Simulation summary

Formula  Space group  System  Theory  Remark  Result
MoW4N5  #187  +0.5% uniaxial strain along [0001]  optB88-vdW  -  density of states within about 0.2 eV of the Fermi level 0.543 states/eV per atom
WReS4  P-6m2  -  PBE+D3(BJ)  -  density of states within about 0.2 eV of the Fermi level 0.599 states/eV per atom
ZrGeN2  #123  -  DFT (PBE)  -  density of states within about 0.2 eV of the Fermi level 0.387 states/eV per atom; mean Fermi velocity 6.933 10⁵ m/s
SnZnAsSb  #160  -2% uniaxial strain along [1-100]  DFT (PBE)  -  density of states within about 0.2 eV of the Fermi level 0.055 states/eV per atom
TaW6Mo  R-3m  +2.25% shear strain between [0001] and [1-100]  rev-vdW-DF2  -  density of states within about 0.2 eV of the Fermi level 0.399 states/eV per atom
CoCu3AgCd3  P4mm  -  DFT (r2SCAN)  not the ground state  density of states within about 0.2 eV of the Fermi level 0.302 states/eV per atom; spin polarisation near the Fermi level -7.78 %; largest spin moment on one atom 1.909 μB
ZrOTe  P-4m2  -  DFT (PBEsol)  doubtful  density of states within about 0.2 eV of the Fermi level 0.258 states/eV per atom
TaSc2SbN4  #187  -  WC  -  density of states within about 0.2 eV of the Fermi level 0.214 states/eV per atom
Ag2Li  #227  -2% biaxial strain in the (001) plane  AM05  -  density of states within about 0.2 eV of the Fermi level 0.311 states/eV per atom
fluorite-type platinum dialuminide  -  -  WC  -  density of states within about 0.2 eV of the Fermi level 0.393 states/eV per atom; mean Fermi velocity 9.992 10⁵ m/s
RuCo  R-3m  -  vdW-DF-cx  not the ground state  density of states within about 0.2 eV of the Fermi level 1.386 states/eV per atom; mean Fermi velocity 4.058 10⁵ m/s; spin polarisation near the Fermi level 7.94 %; largest spin moment on one atom 0.408 μB
ReMoS2Se2  #187  +1% biaxial strain in the (0001) plane  r2SCAN+D3(BJ)  -  density of states within about 0.2 eV of the Fermi level 0.556 states/eV per atom; energy relative to the unstrained cell 1.858 meV/atom; mean in-plane stress, positive in tension 1.450 GPa
1T-nickel ditelluride  -  -2% biaxial strain in the (0001) plane  DFT (LDA)  doubtful: the average over energy may be far from the value at the Fermi level itself, and can even change the other way  density of states within about 0.2 eV of the Fermi level 0.554 states/eV per atom
Co3Fe  #25  -3% biaxial strain in the (010) plane  DFT (PBE)  -  density of states within about 0.2 eV of the Fermi level 1.093 states/eV per atom; mean Fermi velocity 2.322 10⁵ m/s; spin polarisation near the Fermi level -67.27 %; largest spin moment on one atom 2.453 μB; energy relative to the unstrained cell 30.05 meV/atom; mean in-plane stress, positive in tension -15.57 GPa
beta-tin  -  -  DFT (PBEsol)  -  density of states within about 0.2 eV of the Fermi level 0.466 states/eV per atom; mean Fermi velocity 12.97 10⁵ m/s
GaGe  P63mc  on the lattice of SnGe  DFT (PBEsol)  -  density of states within about 0.2 eV of the Fermi level 0.886 states/eV per atom